r2SCAN predicts that a Sc–vacancy defect pair (Sc$_{\mathrm{Hf}}$–V$_{\mathrm{O}}$) in monoclinic HfO$_2$ [P2$_1$/c] (charge state +1, at the O site coordinated by 3 Hf at 2.04–2.14 Å) has a Bader effective charge of an individual Hf atom at a distance of 3.8 Å from the defect center of 2.66 e, a Bader effective charge of an individual O atom at a distance of 4.2 Å from the defect center of -1.36 e, a Bader effective charge of an individual Hf atom at a distance of 4.3 Å from the defect center of 2.65 e, a Bader effective charge of an individual O atom at a distance of 4.5 Å from the defect center of -1.33 e, a Bader effective charge of an individual O atom at a distance of 5.2 Å from the defect center of -1.33 e and a Bader effective charge of an individual Hf atom at a distance of 5.3 Å from the defect center of 2.65 e.